Simulation summary

shandite (Ni₃Pb₂S₂) by DFT-r2SCAN -> shear modulus 27.4 GPa, Young's modulus E 72.6 GPa, ν 0.32, ρ_calc 8.73 g cm⁻³, bulk modulus (K) 68.6 GPa, universal elastic anisotropy (AU) 0.42 [experiment: density 8.72 g/cm³ (shandite)]
NbSn₄Ti (space group I4/mcm, no. 140) by DFT-r2SCAN -> Ti 3d PDOS per atom integrated over occupied states 2.8, occupied Ti 3d band center relative to the Fermi level -1.37 eV, Nb 4d PDOS per atom integrated over occupied states 4.5, occupied Nb 4d band center relative to the Fermi level -1.75 eV, Sn 5s PDOS per atom integrated over occupied states 1.4, occupied Sn 5s band center relative to the Fermi level -7.07 eV
K2LiAlP2 (space group Ibam) by DFT-HSE06 -> calculated energy gap 2.64 eV
CuLiMg₂O₄ (space group C2/c, no. 15) by DFT-r2SCAN -> formation energy per atom -2.06 eV/atom
MgRh₈ (space group I4/mmm, no. 139) by DFT-r2SCAN -> interband contribution to ε2 at 3 eV 15, interband contribution to ε2 at 5 eV 4.8
BaGaMg₂ (space group P4/nmm, no. 129) by DFT-r2SCAN -> 5d-projected local density of states at the Fermi level per eV per barium atom 0.72, 4s-projected local density of states at the Fermi level per eV per gallium atom 0.017, 4p-projected local density of states at the Fermi level per eV per gallium atom 1.09
Rh₂Sc₅ (space group Ibam, no. 72) by DFT-r2SCAN -> formation energy per atom -0.59 eV/atom
F₄O₂OsTl₂ (space group C2/m, no. 12) by DFT-r2SCAN -> calculated direct band gap with SOC 1.44 eV
Cl₆K₃V (space group P2₁/c, no. 14) by r2SCAN+U+rVV10 -> calculated energy gap 1.62 eV
LaSc(BO3)2 (space group R-3) by DFT-r2SCAN -> Pugh's ductility index (B/G) 2.81, longitudinal wave speed cL 7.09 km s⁻¹, transverse sound velocity 3.48 km s⁻¹, average sound velocity 3.91 km s⁻¹, ΘD 511 K, glass limit of κ_lat 1.5 W/m-K
AsRhTe (space group Pca2₁, no. 29) by DFT-r2SCAN -> avg. Bader charge (Rh) -0.13 e, avg. Bader charge (As) 0.03 e, avg. Bader charge (Te) 0.10 e
Cl₄Cs₂F₂V (space group C2/m, no. 12) by r2SCAN+U+rVV10 -> formation energy per atom -2.29 eV/atom
AgBaScTe₃ (space group P2₁/m, no. 11) by r2SCAN+rVV10 -> mean Bader atomic volume of silver 20.9 Å^3, mean Bader atomic volume of barium 28.2 Å^3, mean Bader atomic volume of scandium 12.0 Å^3, mean Bader atomic volume of tellurium 41.7 Å^3
B₂GaHf₂Ir₅ (space group P4/mbm, no. 127) by DFT-r2SCAN -> DOS at the Fermi level 0.29 per eV per atom
C₁₄H₁₀O₄S₂ (space group C2/c, no. 15) by DFT-HSE06 -> calculated energy gap 3.25 eV
Ag₂GaS₄Zn (space group I-4, no. 82) by DFT-r2SCAN -> ρ × λ (worst axis) 35.7 ×10⁻¹⁶ Ω m²